{"compound": "Ge6Si25P", "space_group": "#1", "method": "r²SCAN", "lattice parameter along the a axis [Å]": 7.732, "lattice constant b [Å]": 7.747, "lattice constant c [Å]": 12.77}
{"compound": "AgCuZn2", "space_group": "#123", "method": "GGA-PBE", "lattice parameter along the a axis [Å]": 3.015, "lattice constant c [Å]": 6.427, "mass density [g/cm^3]": 8.588, "mean nearest-neighbor separation [Å]": 2.621, "shortest interatomic distance [Å]": 2.569}